ensemble Monte Carlo (on r2SCAN's valleys corrected by HSE06) predicts that Mg3ZnO4 (I4/mmm) (bands: hse06, direction: fastest, kelvin: 300, field: 300, length: 50) has a peak electron drift velocity of 2.46 10⁷ cm/s, a field strength at which the electron drift velocity rises to 90% of its maximum of 510 kV/cm, a drift velocity of electrons in an electric field of 300 kV/cm of 1.70 10⁷ cm/s, an electron ⟨E⟩ at 300 kV/cm of 0.086 eV, an electron v_avg from x = 0 to 50 nm under an applied field of 300 kV/cm of 1.65 10⁷ cm/s and a MC-simulated electron mobility μn along the applied field of 250 cm2/V·s.

DFT (r2SCAN) gives Cu₃Ni₂Ca (P6/mmm) a heat of formation of -0.08 eV per atom.

r2SCAN, for the best-conducting or the mean polarisation gives NiNbAs (Pnma) (remark: above a zero of ε1 at 0.19 eV that is too damped to count) a lowest plasmon energy for the most conductive or the average polarisation of 22.01 eV.

Measurements on Al2Ca3O6 (Pa-3) find a formation enthalpy of -3561 kJ/mol (298 K). r2SCAN+rVV10 gives Al₂Ca₃O₆ (R-3) a heat of formation of -3.28 eV per atom.

DFT (r2SCAN) predicts that the SnMg₃O (310) surface (Pm-3m) has a work function of 3.85 eV.

hybrid DFT (HSE06) predicts that Cu2CdGeSeS3 (Cm) has a volume per atom of 20.9 Å³ per atom.

Boltzmann equation in r2SCAN, with Se's mass set to 32 gives Y2SnSe (I41/amd) (temperature: 300, mass of: Se, mass: 32.0) an average frequency-normalised phonon broadening at 300 K from Boltzmann transport in r2SCAN with a modified mass for one element of 1.25 %, an off-diagonal share of the phonon thermal conductivity at 300 K from r2SCAN Boltzmann transport with one atomic species assigned a different mass of 2.06 %, a r2SCAN BTE 4ph share of heat-carrying phonon scattering at T = 300 K with mass substitution on one element of 8.7 % and a mean free path above which phonons carry half of the heat at 300 K (Boltzmann transport equation, r²SCAN, altered mass for one element) of 55.4 nm.

DFT (r2SCAN) predicts that ScReAl (Imma) has a crystallographic density Dx of 8.35 g/cm3, an energy relative to competing phases of 18 meV/atom, an E_coh per atom of 5.52 eV per atom and a DOS(EF) of 0.68 per eV per atom.